First-principles data

1. Ba3Pt2O9 in R-3c: r²SCAN Ba c-axis RMS displacement at 298 K 0.102 Å, 298 K rms displacement ⟨u_⊥c²⟩^(1/2) of barium atoms 0.090 Å, Pt c-axis RMS displacement at 298 K 0.077 Å, 298 K rms displacement ⟨u_⊥c²⟩^(1/2) of platinum atoms 0.069 Å, O c-axis RMS displacement at 298 K 0.104 Å, 298 K rms displacement ⟨u_⊥c²⟩^(1/2) of oxygen atoms 0.099 Å
2. Sr₂LaF₈ in Immm: r²SCAN root mean square displacement (RMSD) of Sr along the crystallographic a axis at 298 K 0.089 Å, rms displacement of Sr along the b axis at 298 K 0.095 Å, Sr c-axis RMS displacement at 298 K 0.089 Å, root mean square displacement (RMSD) of La along the crystallographic a axis at 298 K 0.081 Å, rms displacement of La along the b axis at 298 K 0.104 Å, La c-axis RMS displacement at 298 K 0.080 Å